an unsupported 6-cation-layer (100) slab cleaved from ferroelectric o-ZrO2 (Pca21) (polar axis c, in-plane lattice relaxed, with areas as cut, bare) was studied in r2SCAN+rVV10 (remark: not checked against measurements), where its ΔE_bulk of the parent phase relative to the m-phase (P21/c) equals 34.8 meV per cation. Within r2SCAN+rVV10, an unsupported 5-cation-layer (111) slab cleaved from ferroelectric o-HfO2 (Pca21) (polar axis c, with 5 H2O taken up on each face per 45 Å² cell) (remark: not checked against measurements) is found to have a ΔE_bulk of the parent phase relative to the m-phase (P21/c) of 44.8 meV per cation.